Computed values

Formula, Symmetry, Functional, Atomic volume [A^3/atom]
CaCoF4, I41/a, DFT-PBEsol, 12.5
Cu2PdCo4Ni, P4/mmm, DFT (r2SCAN), 11.6
ZnCdGePbAs4, C2, DFT (r2SCAN), 26.0
NaIn2I3, Immm, DFT-PBEsol, 37.4
CoCuAl2, Fm-3m, r2SCAN+rVV10, 12.0
Ga2GeTe, I-42d, DFT-PBEsol, 26.3
AlIn3SbTe3, Immm, PET-MAD-S 1.6 (machine-learned potential), 28.2
Fe6CrMo2Mn3, Immm, DFT-PBEsol, 11.6
Mo2Se3Te, P-1, HSE06+D3(BJ), 20.4
Sr2Ag2In, P4/mbm, PET-MAD-S 1.6 (machine-learned potential), 29.0
CaHgAs, C2/m, DFT-PBEsol, 24.9
Cu4ZnAl, C2/m, MACE-MPA-0 (machine-learned potential), 12.7
TiV2Ta3Ge3, Amm2, DFT-PBEsol, 15.3
Na2SnI2Cl2, Cmmm, PET-OMat-S (machine-learned potential), 33.5
TaV4Ga3, Immm, DFT (r2SCAN), 14.3
KBrF6, R-3m, DFT-PBEsol, 15.7